Calculated properties

C16H22O8 (No. 2)
functional: PBEsol+D3(BJ)
computed band gap: 2.61 eV

C23H11F5O2S2 (No. 2)
functional: HSE06+D3(BJ)
computed lowest direct bandgap: 2.217 eV

AgF4Pd (No. 12)
functional: HSE06
θD^el: 221.5 K

ordered LiCd0.5Mg0.5 (No. 216)
functional: r2SCAN
remark: without LO-TO splitting
highest Γ-point phonon frequency: 336 cm^-1

AsIn2PS6 (No. 59)
functional: optPBE-vdW
formation energy per atom: -0.28 eV/atom

CoHfRuTi (No. 99)
functional: LDA
computed band gap: 0.00 eV

O6Sn2TaZr (No. 160)
functional: r2SCAN
formation energy per atom: -2.34 eV/atom

ordered RbMg0.5Cd0.5F3 (No. 225), +2% (001) biaxial strain
functional: r2SCAN
electron effective mass: 0.55 mₑ

LiLuO2 (No. 141), +1.5% (110) biaxial strain
functional: r2SCAN
electron effective mass: 0.44 mₑ

AsAuZn (No. 129)
functional: MACE-MPA-0 (machine-learned potential)
energy relative to the F-43m ordering: 34.47 meV/atom

Pt3Te2 (No. 155)
functional: SCAN
formation energy per atom: -0.37 eV/atom

Ge5Si3C6 (Cm), +2% biaxial strain in the (001) plane
functional: r2SCAN
maximum distance from Ge to its first-shell neighbors: 2.087 Å
ε⊥ (normal to the (001) plane): -1.372 %

Mg2N3Nb (No. 15), keeping the Mg2SbN3 lattice
functional: r2SCAN
bulk modulus B0: 135 GPa

LaMnO6Sb (No. 149), under an applied pressure of 9 GPa
functional: r2SCAN
highest spin magnetic moment among all atomic sites: 2.605 Bohr magnetons
orbital contribution to the magnetic moment of the most magnetic element: -0.018 Bohr magnetons

Ga2N4SnZn (No. 6)
functional: r2SCAN
reciprocal of the direction-averaged inverse hole effective mass: 0.339 mₑ

Ge2Mn2U (No. 139), +1.2% (001) biaxial strain
functional: HSE06
remark: doubtful
strain energy: 2.767 meV/atom
half-trace of the in-plane stress tensor (compression negative): 1.680 GPa